Simulation summary

BiSb3Se2Te4 (space group Cm, #8), -0.8% (001) biaxial strain; HSE06@PBE (remark: doubtful: the step to a band edge, which was taken from another method's bands, may not hold here); theoretical energy gap: 0.00 eV
AlBN2 (space group Amm2, #38), 4 GPa; rev-vdW-DF2; lattice parameter along the a axis: 2.789 angstrom; b-axis lattice constant: 5.659 angstrom; cell length c: 4.977 angstrom; density: 2.782 g/cc; mean nearest-neighbour distance: 1.532 angstrom; minimum distance from N to its nearest neighbors: 1.412 angstrom
SnHfO4 (space group I4_1/a, #88); r2SCAN meta-GGA; average electron effective mass: 0.41 m_0
ZnNi2O4 (space group Fd-3m), +1.2% biaxial strain in the (111) plane; DFT (PBE); lattice parameter along the a axis: 8.319 angstrom; density: 5.696 g/cc; mean nearest-neighbour distance: 1.969 angstrom; minimum distance from O to its nearest neighbors: 1.961 angstrom; maximum distance from O to its first-shell neighbors: 2.004 angstrom; strain perpendicular to the (111) plane: -1.060 %
tantalum monocarbide (space group R3m, #160); r2SCAN meta-GGA; DOS near EF (about ±0.4 eV): 0.377 states/eV per atom
MnFe2Ni9 (space group P4/mmm); r2SCAN meta-GGA; DOS near EF (about ±0.4 eV): 0.530 states/eV per atom; spin polarization P close to the Fermi level: -44.52 %; highest spin magnetic moment among all atomic sites: 3.613 μB
hexagonal diamond silicon, +1% biaxial strain in (10-10), no Poisson relaxation; DFT (PBEsol) (remark: doubtful: the gap is so narrow that the bands may be inverted); average electron effective mass: 0.27 m_0; vs experimental value: unstrained Si (phase not stated): electron mass 0.19 m_e (lowest value of the anisotropic mass)
BGaAl2Sb4 (space group Cm, #8); HSE06@PBE; theoretical energy gap: 0.64 eV